First-principles data

Within r2SCAN shifted to the HSE06 gap, V3Ba5O12Cl apatite is found to have an onset of direct absorption at 1 per μm of 5.69 eV, a theoretical onset above band gap of 0.07 eV, an onset of direct absorption at 10 per μm of 5.77 eV, a direct absorption at 589 nm of 0.00 per μm and an efficiency of an ideal solar cell 0.5 μm thick by direct absorption of 0.0 %. Within r²SCAN, SnPdRhLaAs [P4/nmm] is found to have an elastic constant (C11) of 183 GPa, an elastic constant (C12) of 66.4 GPa, an elastic constant (C13) of 91.2 GPa, an elastic constant (C33) of 167 GPa and an elastic constant (C66) of 30.9 GPa. CoMnCrSi [F-43m] was studied in r²SCAN, where its mean Bader charge (Cr) equals 0.41 e, its mean Bader charge (Mn) equals 0.40 e, its mean Bader charge (Co) equals -0.39 e and its mean Bader charge (Si) equals -0.41 e. Within r²SCAN, NpLi3N3 [Pm-3m] is found to have a field gradient's asymmetry (N) of 0.00, a quadrupole coupling size (N) of 0.217 MHz and a highest NQR line (N) of 0.163 MHz. Within r²SCAN, Ni6CrNb [Pmm2] is found to have an elastic constant (C44) of 86.5 GPa, an elastic constant (C55) of 74.1 GPa and an elastic constant (C66) of 59.2 GPa. Within r2SCAN+rVV10, BiAg2Cl5 [C2/c] is found to have an electron effective mass of 0.90 electron masses. Zn4CuCa2Si3 [P-4m2] was studied in r²SCAN, where its field gradient Vzz (Ca) equals -1.25 ×10²¹ V/m², its field gradient's asymmetry (Ca) equals 0.84, its quadrupole coupling size (Ca) equals 1.23 MHz, its highest NQR line (Ca) equals 0.244 MHz, its field gradient Vzz (Cu) equals -1.75 ×10²¹ V/m² and its field gradient's asymmetry (Cu) equals 0.00. NaH4I [Immm] was studied in r2SCAN+rVV10, where its field gradient Vzz (Na) equals 1.00 ×10²¹ V/m², its field gradient's asymmetry (Na) equals 0.01, its quadrupole coupling size (Na) equals 2.51 MHz, its highest NQR line (Na) equals 1.26 MHz, its field gradient Vzz (H) equals 3.18 ×10²¹ V/m² and its field gradient's asymmetry (H) equals 0.03.